According to HSE06 on r2SCAN geometries, an additional gold atom in the amorphous HfO2 matrix (most stable site in each amorphous cell, cell-averaged) (remark: not checked against measurements; a learned potential made the glass) has an E(3+/+) - E_VBM of 1.32 eV and an E(+/−) - E_VBM of 3.32 eV.
According to r2SCAN ΔSCF, the (N_S–Cl_S) defect complex in molybdenite (moly disulfide) [P63/mmc, no. 194] (2H polytype, at the measured lattice, charge 0, atom: Mo with 1 N at 2.00 Å, 4 S at 2.40 Å and 1 Cl at 2.52 Å, 2.0 Å from the defect) (remark: such values missed their lab check, which had only other elements) has a Mo 3d BE shift vs. pristine crystal of 0.26 eV, an initial-state component of the molybdenum 3d XPS chemical shift, referenced to the defect-free host of 0.27 eV and a final-state relaxation contribution to the Mo 3d BE shift from the perfect-lattice value of -0.01 eV.
At the r²SCAN level, an O atom (bonded to 4 In; 3.28 Å from the defect) at an O vacancy (charge +2; the missing O was bonded to 1 In and 2 Zn; nearest metals In at 2.2 Å, Zn at 2.3 Å, Zn at 2.5 Å, In at 3.2 Å and In at 3.7 Å) in a-In-Zn-O (cation ratio In:Zn = 5:1) (remark: not checked against measurements; a learned potential made the glass; without the cell's charged background, about 0.2 eV higher per unit of positive charge; with the core hole its sign may differ) shows an O 1s BE shift (initial state only) vs. mean O BE of the defect-free film of 0.15 eV and an initial-state contribution to the O 1s binding energy shift, referenced to the same atom with no defect present of 0.18 eV.
According to r2SCAN+rVV10, the reaction P(SiH3)3(g) + Cl* → P(SiH3)2* + SiH3Cl(g) (exchange with a surface group; the two bonds swap partners) at a surface Si atom on Cl-covered Si(001)-2×1 (2.36 nm² cell) (remark: not checked against measurements) has an E_ads before reaction (negative = bound) of -0.32 eV, a final-state energy with the by-product desorbed, referenced to the isolated reactants of -0.01 eV and a ΔE (separated reactants → adsorbed products, before desorption) of 0.29 eV.
According to r²SCAN, a Zn atom (bonded to 4 O; to 5 O without the defect; 3.02 Å from the defect) at an O vacancy (charge +2; the missing O was bonded to 2 In and 2 Zn; nearest metals In at 2.3 Å, In at 2.6 Å, Zn at 2.7 Å, Zn at 3.0 Å and Zn at 3.1 Å) in amorphous indium gallium zinc oxide with an atomic ratio of In:Ga:Zn = 2:1:3 (remark: not checked against measurements; a learned potential made the glass; without the cell's charged background, about 0.2 eV higher per unit of positive charge; with the core hole its sign may differ) has a Zn 1s BE shift (initial state only) vs. mean Zn BE of the defect-free film of 0.39 eV and an initial-state contribution to the Zn 1s binding energy shift, referenced to the same atom with no defect present of 0.37 eV.
At the HSE level, missing O atom with 2 H atoms added, near the boundary of amorphous ZrO2 on amorphous Al2O3 (at a depth of 0.1 Å in amorphous Al2O3 from interface 1) (remark: one site in one model; the passivant doesn't stay bonded at the defect) shows a total spin moment in charge state +3 of 1 μB and a largest atomic Hirshfeld spin population, on Al, charge state +3 of 0.27 μB.
At the r2SCAN on HSE06 geometries level, S on O's site next to a vacancy of O in α-quartz SiO2 [P3221] (charge -1, spin 1/2, about C1 symmetry, nucleus: Si with 4 O at 1.58 to 1.62 Å, 5.18 Å from the atom with the most spin) (remark: a lower, rearranged state exists) shows a spin density integrated over the atom's Voronoi cell of 0.007 electrons.
According to RPBE//rev-vdW-DF2, AlH2(iPr-amd) adsorbed on Al-terminated NiAl(100) (iPr-amd: N,N'-diisopropylacetamidinate) (remark: the same calculation in rev-vdW-DF2 missed its lab check; some starts fell apart, so it may be short-lived) has an adsorption energy (negative values indicate binding) of -0.83 eV and a formation energy ΔEf with respect to solid aluminum and gaseous CH4, NH3 and H2 of 7.11 eV.
According to PBE0-D3(BJ)//ωB97X-D3(BJ), the reactant complex of the gas-phase protolysis Ti(CH3)Cl3 + (CH3)3CNH2 → Ti((CH3)3CNH)(CH3)Cl2 + HCl (singlet) (remark: not checked against measurements) has an enthalpy relative to the separated reactants at 298 K of -69.2 kJ mol⁻¹.
According to r2SCAN ΔSCF on HSE06 geometries, a Si atom (bonded to 2 O at 1.66 to 1.75 Å, 1 N at 1.72 Å and 1 Si at 2.58 Å; 1.8 Å from the defect's centre; 1.3 Å into the amorphous Si4O5N2 from the interface) at an N vacancy (charge +1; 0.4 Å into the amorphous Si4O5N2 from the interface) in a stack of Si4O5N2/Si(001) interface (remark: atoms' shifts narrowly missed their lab check; one small model of the interface; atoms move off their sites; the frozen core made Si's shifts 12% too large in test molecules) has a Si 2p BE shift vs. the same atom without the defect of 0.49 eV.
According to HISS, the (H_i–Va_Si) defect complex in β-trisilicon tetranitride (total magnetic moment 1 μB for q = -2 and 0 μB for q = -3) (remark: one charge is never the lowest (negative U); this method missed its lab check) has an E(2−/3−) - E_VBM of 2.84 eV and an E_CBM - E(2−/3−) of 3.79 eV.
According to PBEsol ΔSCF on r2SCAN+rVV10 geometries, a C atom (bonded to 3 H and N; one of 4 alike) of intact adsorbed Hf(NEtMe)4 on pristine TiN(100) (surface coverage 0.56 nm⁻²) (remark: its lab check passed, but had no case like this; the hole is probably overscreened in this small cell) has a C 1s core-level binding energy relative to EF (calibrated against one experimental peak) of 286.36 eV.
According to r2SCAN + one-dimensional multiphonon theory with HSE06 coupling, the (Zn_Ga–Cd_Ga) defect complex in wurtzite gallium mononitride (total magnetic moment 2 μB for q = 0 and 1 μB for q = -1) (remark: depends on the cell's size; from an extrapolated curve; near or past the s-wave limit, so it only shows fast capture; such values missed their lab check badly, and real capture can be far faster) has a direct multiphonon hole capture cross-section at 300 K, charge state -1 of 3.1e-14 cm².
At the optB88-vdW//rev-vdW-DF2 level, MoO2F2* dissociation to MoOF2* + O* on CO/Mo(110) with 10.7 CO species/nm² (surface cell area 1.12 nm²) (remark: the same calculation in rev-vdW-DF2 missed its lab check on clean surfaces' barriers; the layer rearranges into a higher form than its reference, and a lower one may exist; the clean surface was searched harder than the layer) shows a transition-state destabilization relative to the clean surface, both energies referenced to the gas (positive = less stable) of 2.77 eV.
At the HISS level, an O vacancy with added H and NH2 near the interface of SiO2 on Si(001) (model 2) (0.8 Å into the Si from interface 1) (remark: one site in one model; shallow levels aren't counted; a lower structure may be missing) shows a stable defect charge at EF − EV = 0, with EV that of Si of 2 e and a stable defect charge at the n-type limit of the Si gap (EF = E_CBM) of 0.00 e.
According to r2SCAN on r2SCAN+rVV10 geometries, an O atom (bonded to C; accepting an H bond from O) of intact adsorbed hexafluoroacetylacetone (enol) on pristine MgO(100) (surface coverage 0.71 nm⁻²) (remark: at best metastable, as a reacted form is lower; a bond of the surface opens) has a net Bader charge of the oxygen atom in the ground state of -1.20 e, a Bader charge on O in the core-hole state, including the charge of the hole of -0.70 e and a Bader electrons gained by the adsorbate upon core-hole creation (overestimates the charge transfer) of 0.16.